Within PBE, Va_Pt⁰ in V₆PtSi (space group Pm-3) (32-atom cell, μ_i = μ_i(pure element)) is found to have a formation energy of 4.54 eV.